Simulation summary

According to r2SCAN ΔSCF on r2SCAN+rVV10 geometries, a surface Ga atom (bonded to 3 As, and to C of the adsorbate; 0.3 Å below the adsorbate-free surface's top heavy atom) beside intact adsorbed Pt(MeCp)Me3 on clean GaAs(110) (θ = 0.74 nm⁻²) (remark: its lab check passed, but had no case like this; partly dissociated, with a bond stretched by over 18%) has a Ga 2p3/2 BE shift from the substrate signal of -0.28 eV, a Ga 2p3/2 CLS in the initial-state approximation, relative to the substrate peak of -0.46 eV and a core-hole screening contribution to the Ga 2p3/2 BE shift relative to the substrate signal of 0.18 eV. According to rev-vdW-DF2, the band of the Si-O stretch of O bonded to Hf and Si (mixed with the Hf-O stretch of O bonded to Hf and Si; one mode per cell) at the reacting site after the step O-HfI3* + H → O-HfI2* + HI (earlier: HfI4 binds at O-H and loses I as HI) on α-cristobalite SiO2(101) with 4.9 single silanols per nm² (1.6 nm² cell) (remark: the product may have lower forms) has an avg. bond length (stretching bonds) of 1.624 angstrom. At the r2SCAN-D4/SMD//B3LYP-D4 with no outer waters level, the aqueous conversion of [Ru(C2H3O2)2(H2O)4] (octahedral, singlet, ligand bound by 2 carboxyl O) to [Ru(C2H3O2)2(H2O)3] (octahedral, singlet, ligand bound by 3 carboxyl O) (balanced by liquid water; ligand, in any protonation state: acetate) (remark: not checked against measurements) shows a standard Gibbs energy change at 25 °C of 9.9 kJ/mol. At the r2SCAN+rVV10//rev-vdW-DF2 level, the reaction Hf(MeCp)2* → Hf(MeCp)* + (MeCp)* on Hf/N-terminated HfN(100) (remark: the same calculation in rev-vdW-DF2 missed its lab check; only an estimate, as no saddle converged) shows a transition-state energy relative to the adsorbed reactant of 0.57 eV.